NiCuTe (F-43m, #216), neutral Ni interstitial, 24-site supercell by HSEsol -> DOS within ~0.4 eV of EF 0.382 states/eV per atom
PtTeSe4, freestanding sheet by r²SCAN+SOC -> E_vac − E_VBM 5.23 eV
trigonal Te (P3121), neutral Li interstitial, 27-atom cell, from the pure elements by MACE-MPA-0 (machine-learned potential) (remark: doubtful: it relaxed to a cell whose proportions differ from the given one's by over 8%) -> energy of formation -0.88 eV
TiVSn (I4/mmm) by HSE06 (remark: doubtful: it includes the strain energy of another functional's geometry) -> ΔHf -0.22 eV per atom
Ti3TaAl2N2 (P3m1, #156), neutral N interstitial, 32-site supercell by HSE06 -> DOS within ~0.4 eV of EF 0.324 states/eV per atom
Pb4Cd3S7 (Cm), neutral Cd vacancy (site 3 of 3), 42-atom cell by HSE06 (remark: doubtful: the k-mesh, or the interpolation on it, may be too coarse) -> calculated width of the largest electronic gap close to EF 1.460 eV
ordered Ga0.5Al0.5P (R-3m, #166), (11-20) facet, 9.6 Å thick by LDA -> E_vac − E_VBM 5.33 eV
NbTi3O8 (Pmm2, #25) by PBEsol -> DOS within ~0.4 eV of EF 0.482 states/eV per atom